Calculated properties

- amorphous gallium-zinc oxide (1:5 Ga:Zn), Zn atom (bonded to 4 O; 3.98 Å from the defect) at an O vacancy (charge +2; the missing O was bonded to 1 Ga and 2 Zn; nearest metals Zn at 2.2 Å, Zn at 2.3 Å, Ga at 2.7 Å, Ga at 3.1 Å and Zn at 3.3 Å): HSE06 on r2SCAN geometries (remark: such values missed their lab check; a learned potential made the glass; includes a lasting rearrangement of the glass) nuclear quadrupole coupling constant C_Q of ⁶⁷Zn 27.2 MHz
- dissociation of Ni(CH3N(CH3)CH2C(CH3)O)* into Ni* and CH3N(CH3)CH2C(CH3)O* on Al-terminated NiAl(100): RPBE//rev-vdW-DF2 (remark: this method puts whole depositions too far uphill) ΔE_rxn (species adsorbed separately) -0.32 eV
- elementary step N2O* ⟶ N2* + O* on a Ru(0001) surface precovered with hexafluoroacetylacetonate at 1.3 nm⁻², 1.59 nm² cell, hfac: hexafluoroacetylacetonate: harmonic transition-state theory on r2SCAN+rVV10//rev-vdW-DF2 (remark: the same calculation in rev-vdW-DF2 missed its lab check on clean surfaces' barriers) log10 k_fwd (s⁻¹) at 200 °C 11.2, log10 k_fwd (s⁻¹) at 300 °C 11.4, log10 k_fwd (s⁻¹) at 400 °C 11.6, log10 of the reverse rate constant in s⁻¹ at 300 °C, per site at unit coverages -16.9, log10 of the reactive sticking coefficient at 300 °C, neglecting site blocking by the layer 0.0
- interstitial Y in amorphous La2O3, +3 charge state, average over supercells: PBEsol on r2SCAN geometries (remark: not checked against measurements; a learned potential made the glass; a saddle is unconfirmed; the glass settles at the lowest site, which raises the barrier; a lower path may be missing) diffusion barrier for 10 Å of travel starting at the global-minimum site 5.34 eV